crystal & symmetry & system & functional & remark & result \\
\hline
gas-phase dissociation Hf(NEt2)2 → Hf(NEt2) + NEt2 & - & - & r2SCAN-D4//ωB97X-D3(BJ) & not checked against measurements & bond dissociation energy at 0 K 3.48 eV \\
gas-phase dissociative ionization e⁻ + InMeEt → InEt⁺ + CH3 + 2 e⁻ & - & - & r2SCAN-D4//ωB97X-D3(BJ) & not checked against measurements & reaction threshold energy from thermochemistry at 0 K 7.92 eV \\
bare β-Si3N4(0001) & - & band of the antisymmetric C-H stretch of CH2 bonded to C and N (one mode per cell) at the reacting site after the step Hf(NEtMe)4 → Hf(NEtMe)3* + NEtMe*, 1.5 nm² cell & rev-vdW-DF2 & such values missed their lab check in r2SCAN+rVV10; the product may have lower forms & wave number (harmonic) 2844 cm⁻¹ \\
*MoOF$_{4}$ → *MoOF$_{3}$ + *F over Mo(111) & - & - & harmonic transition-state theory on r2SCAN+rVV10//rev-vdW-DF2 & the same calculation in rev-vdW-DF2 missed its lab check on barriers; it probably has a faster way to split & log10 of the rate constant of the forward reaction in s⁻¹ at 200 °C 12.6; log10 of the rate constant of the forward reaction in s⁻¹ at 300 °C 12.6; log10 of the rate constant of the forward reaction in s⁻¹ at 400 °C 12.7; common logarithm of the rate constant of the back reaction in s⁻¹ per site, at 300 °C and unit coverages 1.9; log10 γ at 300 °C, γ = reaction probability per gas-surface collision 0.0 \\
surface reaction NH$_{3}$(ads) + I(ads) → NH$_{2}$(ads) + HI(ads) on Al/Sc-terminated Al$_{3}$Sc(111) & - & - & optB88-vdW//rev-vdW-DF2 & not checked against measurements & reaction energy for separately adsorbed reactants and products 1.36 eV \\
O(2×2)/Ru(0001) surface with hcp-site O at 1/4 ML coverage & - & N atom (bonded to 3 C, and to Ru of the surface) of intact adsorbed NMe3, coverage 0.99 per nm² & r2SCAN+rVV10 & - & r(N-C) 1.48 angstrom; d(N–Ru_surf) 2.41 angstrom; height z (z = 0 at the top heavy atom of the adsorbate-free surface) 1.3 angstrom \\
unsupported (001) nanosheet comprising 6 cationic layers of m-HfO$_{2}$ (P21/c) & - & with 2 × (O replaced by 2 F) on each face per 26 Å² cell & r2SCAN+rVV10 & not checked against measurements & cation interlayer distance d_1,2, counted from the surface and averaged over the two sides of the slab 2.628 angstrom; cation interlayer distance d_2,3, counted from the surface and averaged over the two sides of the slab 2.591 angstrom; cation interlayer distance d_3,4, counted from the surface and averaged over the two sides of the slab 2.591 angstrom \\
12-formula-unit anatase TiO$_{2}$ cell containing 2 In_Ti and 1 oxygen vacancy (V_O) & - & lowest arrangement found, stress-free, space group P1, the ideal anatase cell's axes a ≤ b & PBEsol & the same calculation in PBEsol on the r2SCAN+rVV10 structure missed its lab check & ion-clamped dielectric constant in the a direction 5.91; ε$_{∞}$ along b 5.38; electronic (ion-clamped) permittivity along c 5.50 \\
Ni$_{4}$Y$_{3}$B$_{4}$C$_{3}$ & I4/mmm, no. 139 & r2SCAN structure & PBEsol + Boltzmann transport with a constant mean free path & not checked against measurements & transverse orbital magnetoresistance Δρ/ρ at Bλ = 100 T nm (averaged over three axes) 3.9 %; transverse orbital magnetoresistance Δρ/ρ at Bλ = 1000 T nm (averaged over three axes) 80 %; orbital contribution to the longitudinal magnetoresistance at Bλ = 100 T nm, averaged over x, y and z 1.7 %; orbital contribution to the longitudinal magnetoresistance at Bλ = 1000 T nm, averaged over x, y and z 20 % \\
Si(001) surface covered with Si$_{4}$O$_{5}$N$_{2}$ & - & Si dangling bond (backed by three Si, a centre of the Pb family) near the interface, 0.9 Å into the Si from interface 1, total charge +1, reaction: Si-H + H on an anion → bare Si + H2 & r2SCAN + transition-state theory with a kT/h prefactor & one path at one site in one model; the H2 is bound to the site; the same calculation in HSE06 missed its lab check & log10 of the forward rate constant (s⁻¹) from the ZPE-corrected barrier at 125 °C 2.5; log10 of the forward rate constant (s⁻¹) from the ZPE-corrected barrier at 400 °C 7.0; log10(k$_{rev}$/s⁻¹) with zero-point energy correction at 125 °C 10.1; log10(k$_{rev}$/s⁻¹) with zero-point energy correction at 400 °C 11.5 \\
gas-phase dissociative ionization e⁻ + TeH(OMe) → Te(OMe) + H⁺ + 2 e⁻ & - & - & PBE0-D3(BJ)//ωB97X-D3(BJ) & not checked against measurements & reaction threshold energy from thermochemistry at 0 K 16.18 eV \\
the gas-phase dissociative ionization e⁻ + W(CO)2(NO) → W(CO)2⁺ + NO + 2 e⁻ & - & - & B2GP-PLYP-D3(BJ)//ωB97X-D3(BJ) & not checked against measurements; spin-contaminated; a ground state's spin is unsure & reaction threshold energy from thermochemistry at 0 K 10.96 eV \\